Task: estimate the optB88-vdW//rev-vdW-DF2 result for Pt(CO)2* → Pt(CO)* + CO* on Pt(111) (remark: the same calculation in rev-vdW-DF2 missed its lab check).
Answer: activation barrier from the adsorbed reactant 0.13 eV

Task: estimate the r2SCAN+rVV10//rev-vdW-DF2 result for SiHCl3(a) → SiHCl2(a) + Cl(a) on Si-terminated CoSi2(111) predosed to a coverage of 5.4 Co atoms/nm² (periodic surface cell of 1.12 square nanometres) (remark: the same calculation in rev-vdW-DF2 missed its lab check on clean surfaces' barriers; may include the slab's own magnetism; it may split as it lands; the program warned about an electronic state; DFT didn't follow the whole path).
Answer: activation barrier from the adsorbed reactant 0.32 eV

Task: estimate the DD-r2SCAN result for interstitial H next to interstitial O in monoclinic HfO2 (space group P21/c) (net spin 1 μB at charge +2 and 0 μB at charge +1, in a metastable form at charge +1) (remark: the pair isn't bound at some charges; one charge is only metastable; such values missed their lab check).
Answer: vertical emission energy if radiative (electron capture at charge +2) 3.59 eV

Task: estimate the DFT (r2SCAN) result for a Zn atom (bonded to 4 O at 1.93 to 2.03 Å) (the higher in coupling of 2 such) in non-crystalline In-Zn oxide of metal composition In:Zn = 2:1 (defect-free quenched configuration #4) (remark: such values missed their lab check; a learned potential made the glass; the sign means little, as η is near 1).
Answer: quadrupole coupling C_Q of ⁶⁷Zn 16.8 MHz and field-gradient asymmetry η 0.90

Task: estimate the r2SCAN+rVV10//rev-vdW-DF2 result for surface decomposition of Al(CH3)2F* to Al(CH3)2* + F* on the Al termination of Ni2Al3(10-11) (remark: the same calculation in rev-vdW-DF2 missed its lab check).
Answer: activation barrier from the adsorbed reactant 0.55 eV and energy of the transition state relative to the gas-phase reactant -1.31 eV

Q: What does DFT (r2SCAN) give for the recoil ejection of MoH2 from the surface of surface obtained by adding 28.6 H atoms per nm² to bare Mo(110) (MoH2 kicked as a whole normal to and out of the surface, 6 Mo-Mo and 5 Mo-H bonds to the surface, Mo lying 1.59 Å below the top atom, 0.84 nm² lateral cell, 0 K)?
A: The mean length of its Mo-Mo bonds to the surface (before the kick) is 3.15 Å, the mean length of its Mo-H bonds to the surface (before the kick) is 1.89 Å, the mean Mo-H bond length within the group (before the kick) is 1.67 Å, the total Bader charge of the group (before the kick) is 0.68 e, the Bader charge of the kicked Mo (before the kick) is 0.96 e and the mean Bader charge of the H bonded to it (before the kick) is -0.32 e.

Q: What does ωB97M-V//ωB97X-D3(BJ) give for the reactant complex of the gas-phase ligand exchange VCl4 + Zn(C2H5)2 → V(C2H5)Cl3 + Zn(C2H5)Cl (doublet) (remark: not checked against measurements)?
A: The enthalpy at 298 K relative to the separated reactants is -18.6 kJ/mol.

Task: estimate the r2SCAN+rVV10 result for a shorted capacitor of wurtzite Zn0.67Mg0.33O (0001) between Al-ended NiAl(001) electrodes (8 cation planes thick, ordered alloy with zigzag chains of the rarer cation, CsCl-type NiAl strained to fit the film, single domain, planes counted from the interface that the polarization points away from) (remark: not checked against measurements; an interface reacted).
Answer: mean cation Bader charge in cation plane 1 1.29 e, mean cation Bader charge in cation plane 2 1.40 e, mean cation Bader charge in cation plane 3 1.40 e, mean cation Bader charge in cation plane 4 1.40 e, mean cation Bader charge in cation plane 5 1.40 e and mean cation Bader charge in cation plane 6 1.40 e

Task: estimate the LAK on r2SCAN geometries result for a Ga atom (with a share of the trapped electrons; neighbours O at 1.91, 1.93 and 1.95 Å; nearest metal Ga at 2.45 Å; 1.14 Å from the defect) at an O vacancy with one H 2.5 Å away (charge -1; as H on metal; the missing O was bonded to 3 Ga; the metals nearest to the vacant site are Ga at 1.1 Å, Ga at 1.6 Å, Ga at 2.5 Å, Ga at 3.1 Å and Ga at 3.4 Å) in am-Ga2O3 (remark: such values missed their lab check; a learned potential made the glass; metals trap two of the electrons).
Answer: quadrupole coupling C_Q of ⁷¹Ga -17.1 MHz and field-gradient asymmetry η 0.58

Task: estimate the LC-ωPBE-D3(BJ)/SMD//B3LYP-D4 result for wet-etch acid hydrolysis of the Si-C bond of Si(OH)3-C2H5 by H3O⁺ in water (cluster model of a low-κ film as made or after plasma) (explicit solvation by 3 extra waters, 1 molar etchant, dissociative channel) (remark: this method missed its lab check; probably too high, as the hydronium must stay beside the bond).
Answer: Gibbs energy of the reactant complex relative to the separated reactants (25 °C) 29.7 kJ/mol, Gibbs energy of the first transition state relative to the separated reactants (Si-C breaks and H transfer, 25 °C) 173.4 kJ/mol, Gibbs energy of the intermediate relative to the separated reactants (with the bond broken and nothing in its place, 25 °C) 134.7 kJ/mol and Gibbs energy of the product complex relative to the separated reactants (25 °C) -53.5 kJ/mol

Task: estimate the transition-state theory on HSE06-D3(BJ)//r2SCAN+rVV10 result for the reaction BCl3(g) + H* → BCl2* + HCl(g) (exchange with a surface group; the two bonds swap partners) at a surface Sn atom next to Ge on hydrogen-covered germanium (001) 2×1 surface (2.56 nm² simulation cell) (remark: not checked against measurements).
Answer: log10 of the rate of crossing the barrier in s⁻¹ (from the gas at 1 Torr, per free site, 300 °C) -6.6, log10 of the rate of crossing the barrier in s⁻¹ (from the gas at 1 Torr, per free site, 400 °C) -5.2, log10 of the rate of crossing the barrier in s⁻¹ (from the gas at 1 Torr, per free site, 500 °C) -4.2, log10 of the rate constant of crossing the barrier in s⁻¹ (from the adsorbed state, 300 °C) 0.6, log10 of the rate constant of crossing the barrier in s⁻¹ (from the adsorbed state, 400 °C) 2.5 and log10 of the rate constant of crossing the barrier in s⁻¹ (from the adsorbed state, 500 °C) 4.0

Q: What does DD-PBE0 on HSE06 geometries give for S on C's site next to a vacancy of C in 4H-SiC (space group P63mc) (4H polytype, charge +1, spin 1/2, on the hexagonal site of C and the quasi-cubic site of C, about Cs symmetry, nucleus: Si with 2 C at 2.01 Å, 1 Si at 2.33 Å and 1 S at 2.44 Å, 2.66 Å from the atom with the most spin)?
A: The net spin on the atom (in its Voronoi cell) is 0.118 electrons.

Task: estimate the HISS result for a C–Au defect pair (C_{i}–Au_{Si}) in diamond cubic elemental silicon (space group Fd-3m, #227) (total magnetic moment 2 μB for q = +1 and 1 μB for q = 0) (remark: the same atoms are lower as another defect; the spin is unsure; this method missed its lab check).
Answer: transition level above valence band (+1/0) 0.25 eV and transition level below conduction band (+1/0) 1.18 eV

Task: estimate the DFT (r2SCAN) result for Re on Al's site in RuAl (space group Pm-3m).
Answer: Bader charge of Re 0.28 e, magnetic moment of Re 0 μB, shortest Re-Ru distance 2.58 Å and shortest Re-Al distance 3.01 Å

Q: What does r2SCAN+rVV10 on rev-vdW-DF2 geometries give for an ordered monolayer of the phosphonic acid C6H2F5O3P (R-PO(OH)2 → RPO3H* + H*, R = pentafluorophenyl, H* on a surface anion) on bare (10-10)-oriented GaN surface (molecular coverage 3.04 nm⁻², 1 per periodic cell) (remark: not checked against measurements; protons moved, so the layer isn't quite the equation's product)?
A: The reaction energy per molecule (from the uncoated surface and the gas, negative if favourable) is -6.03 eV.

Q: What does HSE06 (relaxed in HSE06) give for an O vacancy holding one H in amorphous In-Y oxide (In:Y = 5:1) (mean over sites) (remark: a learned potential made the glass; not checked against measurements)?
A: The reaction energy per H of filling the vacancy from H2 gas (negative if favourable) (charge +2 when empty and +1 when filled, Fermi level at the conduction band minimum) is -0.14 eV.

Q: What does hybrid DFT (HSE06) give for a vacancy–Ga defect pair (V_{O}–Ga_{Hf}) in HfZrO4 (hafnium zirconate) (space group Pc, #7) (polar orthorhombic phase, Hf and Zr in alternate (001) planes, charge 0, spin 1/2, on the O site with 2 Hf and 1 Zr at a mean 2.11 Å, about C1 symmetry, nucleus: O with 1 Ga at 1.99 Å and 2 Zr at 2.01 to 2.13 Å, 1.99 Å from the atom with the most spin) (remark: this charge is never the stable one)?
A: The principal ¹⁷O hyperfine value (smallest in size) is -23.1 MHz, the principal ¹⁷O hyperfine value (middle in size) is -23.2 MHz, the principal ¹⁷O hyperfine value (largest in size) is -41.6 MHz and the core-polarization part of the isotropic ¹⁷O hyperfine coupling is 4.61 MHz.

Task: estimate the DFT (PBEsol) result for the band of the antisymmetric Hf-Cl stretch of Cl bonded to Hf (mixed with the skeletal bend at Hf bonded to two Cl and three O; 2 modes per cell) at the reacting site after the step O-HfCl3* + iPrOH → O-HfCl2(OiPr)* + HCl (earlier: HfCl4 binds at O-H and loses Cl as HCl) on (101) surface of α-cristobalite SiO2 with 4.9 Q³ silanols/nm² (slab model with a cell area of 1.6 nm²) (remark: such values missed their lab check in r2SCAN+rVV10; another conformer than in r2SCAN+rVV10; the product may have lower forms; less sure, as it couples to atoms that were held).
Answer: harmonic wavenumber (intensity-weighted mean) 327 cm-1

Q: What does hybrid DFT (HSE06) give for a substitutional Na dopant (Na_{C}) in diamond (carbon) (total magnetic moment 1 μB for q = -2 and 0 μB for q = -3) (remark: an unsure charge correction)?
A: The transition level above valence band (-2/-3) is 4.80 eV and the transition level below conduction band (-2/-3) is 0.50 eV.

Task: estimate the DFT (r2SCAN) result for an O atom (bonded to 3 Ga; 3.03 Å from the defect) at an O vacancy (charge 0; the missing O was bonded to 2 In and 2 Ga; nearest metals Ga at 1.5 Å, In at 1.8 Å, In at 2.2 Å, Ga at 2.5 Å and Ga at 3.7 Å) in non-crystalline In-Ga oxide of metal composition In:Ga = 1:2 (remark: not checked against measurements; a learned potential made the glass; with the core hole its sign may differ).
Answer: initial-state O 1s binding-energy shift (relative to its element's mean in the defect-free film) 0.03 eV and initial-state O 1s binding-energy shift (relative to the same atom without the defect) -0.19 eV

Task: estimate the HSE06 on r2SCAN geometries result for an In atom (bonded to 6 O; 3.43 Å from the defect) at interstitial H (charge -1; as H on metal; nearest metals Zn at 1.7 Å, Zn at 1.7 Å, Zn at 2.1 Å, In at 3.4 Å and Zn at 3.5 Å) in amorphous In-Zn oxide (In:Zn = 1:1) (remark: such values missed their lab check, which had only other elements; a learned potential made the glass; usually not the lowest form at this charge; includes a lasting rearrangement of the glass).
Answer: quadrupole coupling C_Q of ¹¹⁵In 241 MHz

Task: estimate the rev-vdW-DF2 result for the band of the symmetric N-C stretch of CH3 bonded to N (one mode per cell) at the reacting site after the step SiMe3(NMe2) → SiMe3* + NMe2* on p(2×2) asymmetric-dimer phase of bare Ge(100) (slab model with a cell area of 1.3 nm²) (remark: the product may have lower forms).
Answer: mean length of the stretching bonds 1.454 Å

Q: What does HSE06 on r2SCAN+rVV10 geometries give for barium and niobium co-doped o-ZrO2 (Pbcn), dopant contents 6.25% Ba and 12.5% Nb of cation sites (unstressed, disorder represented by a single Zr26Nb4Ba2O64 quasirandom cell) (remark: not checked against measurements)?
A: The theoretical band gap (counting any defect levels) is 4.63 eV.

Q: What does DFT (r2SCAN) give for an O atom (neighbours Zn at 2.05 Å (which has 4 O), In at 2.15 Å (5 O), In at 2.16 Å (6 O), In at 2.41 Å (6 O); 2.56 Å from the defect) at an O vacancy (charge +2; the missing O was bonded to 3 In and 2 Zn; nearest metals In at 2.3 Å, Zn at 2.5 Å, In at 2.5 Å, Zn at 2.5 Å and In at 2.6 Å) in amorphous In-Ga-Zn-O (In:Ga:Zn = 4:1:1) (remark: such values missed their lab check; a learned potential made the glass; includes a lasting rearrangement of the glass; the sign means little, as η is near 1)?
A: The quadrupole coupling C_Q of ¹⁷O is 2.25 MHz and the field-gradient asymmetry η is 0.93.